When the (100) surface of scheelite-type CsTcO4 (I41/a) (9.0 Å film) is calculated with HSE12s, the electron affinity is 3.90 eV. When Sr4NiPd3Se8 (C2/m, monoclinic) is calculated with DFT (r2SCAN), the density is 5.465 g/cm³, the mean distance to the nearest neighbour is 2.604 Å, the lattice constant a is 15.31 Å, the lattice constant b is 7.003 Å, the lattice constant c is 10.41 Å and the β of the conventional cell is 132.2 °. When a neutral Zr vacancy (site 4 of 4) in ScZr4Ni5Sn5 (R3m, rhombohedral) (periodic cell with 45 atoms) is calculated with DFT (PBEsol), the density of states within about 0.4 eV of the Fermi level is 0.658 states/eV per atom. We ran DFT (PBEsol) on a (010) slab of TiRh (Cmcm, orthorhombic) (t_film = 9.3 Å) and found that its density of states within about 0.2 eV of the Fermi level is 0.842 states/eV per atom. We ran MACE-MPA-0 (machine-learned potential) on Eu2Rh2Al8Si3Ge (I4mm, tetragonal) and found that its transverse speed of sound in a polycrystal is 3.055 km/s and its elastic Debye temperature is 384.2 K. When Ca2Cu2Ga (C2/c, monoclinic) is calculated with DFT (PBEsol), the density of states within about 0.2 eV of the Fermi level is 0.590 states/eV per atom, the shear modulus (Hill average) is 23.88 GPa, the Young's modulus (Hill average) is 62.64 GPa, the Poisson's ratio (Hill average) is 0.311, the longitudinal speed of sound in a polycrystal is 4.346 km/s and the transverse speed of sound in a polycrystal is 2.275 km/s. We ran DFT (PBEsol) on neutral interstitial C in LaPdIn4Ga2 (P4/mmm, tetragonal) (32-atom simulation cell, with respect to the elemental phases) and found that its defect formation energy is 2.90 eV. We ran DFT (PBEsol) on a neutral Sc vacancy (site 1 of 2) in Sc2In2GaN5 (R3m, rhombohedral) (30-atom simulation cell, with respect to the elemental phases) and found that its defect formation energy is 9.06 eV. We ran optPBE-vdW on a Cu-for-Hf substitution in B1 HfN (substituted fraction x = 1/27) (remark: doubtful) and found that its density of states within about 0.4 eV of the Fermi level is 0.270 states/eV per atom. We ran DD-RSH-CAM on As substituting for V in alpha-V2O5 (Pmmn) (25% As) and found that its computed widest gap near the Fermi level is 3.760 eV and its computed gap between filled and empty levels is 3.760 eV. In experiments on undoped V2O5 (Pmmn), the band gap is 2.34 eV. When a slab model of the (110) surface of PdCu4Zn5 (t ≈ 8 Å, outermost Zn atoms replaced with Cd) is calculated with hybrid DFT (HSE06) (remark: doubtful), the density of states within about 0.2 eV of the Fermi level is 0.305 states/eV per atom. We ran r2SCAN+SOC on a (100) slab of LaIr2GeP (P4/nmm, tetragonal) (t_film = 4.1 Å) and found that its work function is 3.86 eV.